Q: What does anisotropic Eliashberg theory in r2SCAN give for ZrGe3 (Cmcm)?
A: The superconducting temperature by anisotropic Eliashberg theory in r2SCAN is 0.6 K.

Task: estimate the anisotropic Eliashberg theory in r2SCAN result for Nb$_{4}$C$_{3}$O$_{2}$ (C2/m).
Answer: superconducting temperature by anisotropic Eliashberg theory in r2SCAN 4.5 K

Q: What does anisotropic Eliashberg theory in r2SCAN give for fluorite-type PtGa$_{2}$ (Fm$\bar{3}$m)?
A: The superconducting temperature by anisotropic Eliashberg theory in r2SCAN is 2.3 K.
Experimentally, it has a superconducting temperature of 1.8 K (CaF2 type).

Task: estimate the anisotropic Eliashberg theory in r2SCAN result for Y$_{2}$NbRu$_{2}$ (C2/c).
Answer: superconducting temperature by anisotropic Eliashberg theory in r2SCAN 2.6 K

Task: estimate the anisotropic Eliashberg theory in r2SCAN result for Ti$_{3}$TaS$_{4}$ (P$\bar{6}$m2).
Answer: superconducting temperature by anisotropic Eliashberg theory in r2SCAN 0.0 K

Q: What does anisotropic Eliashberg theory in r2SCAN give for titanium carbosilicide MAX phase?
A: The superconducting temperature by anisotropic Eliashberg theory in r2SCAN is 0.7 K.

Task: estimate the anisotropic Eliashberg theory in r2SCAN result for TiNb$_{2}$C$_{3}$ (Immm).
Answer: superconducting temperature by anisotropic Eliashberg theory in r2SCAN 7.6 K

Task: estimate the anisotropic Eliashberg theory in r2SCAN result for Ti$_{7}$MoN$_{8}$ (R3m).
Answer: superconducting temperature by anisotropic Eliashberg theory in r2SCAN 12.5 K

Q: What does anisotropic Eliashberg theory in r2SCAN give for DyCu₂Si₂ (I4/mmm, No. 139)?
A: The superconducting temperature by anisotropic Eliashberg theory in r2SCAN is 0.0 K.

Q: What does anisotropic Eliashberg theory in r2SCAN give for Mo$_{3}$CH$_{2}$ (Immm)?
A: The superconducting temperature by anisotropic Eliashberg theory in r2SCAN is 9.0 K.

Q: What does anisotropic Eliashberg theory in r2SCAN give for LaCu$_{2}$P$_{2}$ (I4/mmm)?
A: The superconducting temperature by anisotropic Eliashberg theory in r2SCAN is 1.0 K.

Task: estimate the anisotropic Eliashberg theory in r2SCAN result for Hf$_{2}$Be$_{2}$C$_{3}$ (R$\bar{3}$m).
Answer: superconducting temperature by anisotropic Eliashberg theory in r2SCAN 0.0 K

Task: estimate the anisotropic Eliashberg theory in r2SCAN result for Nb5C4N (R3m).
Answer: superconducting temperature by anisotropic Eliashberg theory in r2SCAN 17.5 K

Q: What does anisotropic Eliashberg theory in r2SCAN give for Ti$_{2}$NbCN$_{2}$ (P6$_{3}$mc)?
A: The superconducting temperature by anisotropic Eliashberg theory in r2SCAN is 17.4 K.

Q: What does anisotropic Eliashberg theory in r2SCAN give for In$_{3}$S$_{4}$ (P3m1)?
A: The superconducting temperature by anisotropic Eliashberg theory in r2SCAN is 0.5 K.

Q: What does anisotropic Eliashberg theory in r2SCAN give for Ti₄Be₂ZnB₄ (Cmmm, No. 65)?
A: The superconducting temperature by anisotropic Eliashberg theory in r2SCAN is 0.0 K.